compound, symmetry, theory, remark, result, experiment
Ag2SiO3, P212121, r²SCANh, -, theoretical least direct gap 1.85 eV; density 6.03 g/cm³; energy above competing phases 8 meV/atom, density = 6070 kg/m³ (orthorhombic)
Mg2HgZnSe4, #121, a search for surface states (r²SCAN+rVV10), may differ on a face or cut of like energy, theoretical reach of empty surface states into the gap 0.00 eV; theoretical reach of filled surface states into the gap 0.06 eV; theoretical part of the gap that surface states fill 0.06 eV, -